{"compound": "(100)-oriented tetragonal SmRh₂B₂C surface", "space_group": "No. 139", "system": "3.8 Å thin film", "method": "DFT (r2SCAN)", "remark": "doubtful: the cell isn't fully relaxed", "surface formation energy [J/m2]": 1.9}
{"compound": "Hf10MoWCu4", "space_group": "Cmmm", "method": "DFT-PBEsol", "DOS within ~0.4 eV of E_F [states/eV per atom]": 0.983, "formation energy referenced to the I4/mmm phases of Hf₅MoCu₂ and Hf₅WCu₂ [meV/atom]": -0.047}
{"compound": "monoclinic Sr₅AgO₆", "space_group": "No. 12", "method": "DFT-PBEsol", "DOS within ~0.4 eV of E_F [states/eV per atom]": 0.358}
{"compound": "monoclinic Sr₂LuBiO₆", "space_group": "No. 12", "system": "neutral lutetium antisite on the strontium site (Lu_Sr), calculated in a cell of 30 atoms", "method": "hybrid DFT (HSE06)", "remark": "doubtful: a hybrid seldom loses a moment, so this one has probably kept a false state from its start", "calculated largest eigenvalue gap in the neighborhood of the Fermi level [eV]": 2.440, "calculated energy gap between occupied and unoccupied states [eV]": 0.000, "total spin magnetic moment of the cell [μB]": 0.000, "largest atomic spin magnetic moment [μB]": 0.000}
{"compound": "orthorhombic W₃MoS₂Te₆", "space_group": "No. 25", "system": "scandium at the tungsten position (Sc_W) (site 3 of 3), substituted fraction x = 1/6", "method": "DFT (r2SCAN)", "remark": "doubtful: it includes the strain energy of another functional's geometry", "ΔE_sub [eV]": -1.0}
{"compound": "NbW3S3Se5", "space_group": "Cm", "method": "r2SCAN+D3(BJ)", "cell parameter a [Å]": 26.12, "unit-cell parameter b [Å]": 3.286, "lattice constant c [Å]": 5.694}
{"compound": "CaF2", "space_group": "Fm-3m", "system": "(311) surface, 4.9 Å film", "method": "hybrid DFT (HSE06)", "surface formation energy [J/m2]": 1.0, "measured": "CaF2 (Fm-3m): surface energy 0.45 J/m² (298 K)"}
{"compound": "(11-20)-oriented trigonal Ag₄CuIn surface", "space_group": "No. 156", "system": "4.4 Å thin film", "method": "DFT (r2SCAN)", "remark": "doubtful", "DOS within ~0.2 eV of E_F [states/eV per atom]": 0.303}
{"compound": "monoclinic Al₃PAs₂", "space_group": "No. 6", "system": "neutral arsenic monovacancy (V_As) (site 3 of 4), calculated in a cell of 48 atoms", "method": "MS1", "total spin magnetic moment of the cell [μB]": 0.998, "largest atomic spin magnetic moment [μB]": 0.094}
{"compound": "monoclinic HfZr₇N₈", "space_group": "No. 12", "system": "fluorine at the nitrogen position (F_N) (site 4 of 4), substituted fraction x = 1/24", "method": "HSE12", "DOS within ~0.4 eV of E_F [states/eV per atom]": 0.268}
{"compound": "Nb2Ir2In", "space_group": "P4/mbm", "system": "(100) surface, 11.5 Å film", "method": "r2SCAN+D3(BJ)+SOC", "work function φ [eV]": 4.2}
{"compound": "CaTl2Br4", "space_group": "C2/m", "system": "(100) surface, 6.1 Å film", "method": "hybrid DFT (HSE06)", "electron affinity [eV]": 2.5}
{"compound": "(001)-oriented lacunar spinel V₄GaSe₈ surface", "space_group": "No. 216", "system": "5.0 Å thin film", "method": "DFT (r2SCAN)", "DOS within ~0.2 eV of E_F [states/eV per atom]": 0.488, "near-E_F spin polarization [%]": 88.60}
{"compound": "(100)-oriented tetragonal NdRh₂B₂C surface", "space_group": "No. 139", "system": "5.7 Å thin film", "method": "DFT-PBEsol", "surface formation energy [J/m2]": 2.1}
{"compound": "Ruddlesden-Popper Ba₂ZrO₄", "space_group": "No. 139", "system": "silicon at the oxygen position (Si_O) (next to 1 Zr), substituted fraction x = 1/20", "method": "DFT (r2SCAN)", "calculated largest eigenvalue gap in the neighborhood of the Fermi level [eV]": 1.306, "calculated energy gap between occupied and unoccupied states [eV]": 0.000}
{"compound": "(010)-oriented orthorhombic MgCdZnTe₃ surface", "space_group": "No. 44", "system": "4.5 Å thin film", "method": "r2SCAN+rVV10", "electron affinity [eV]": 3.2}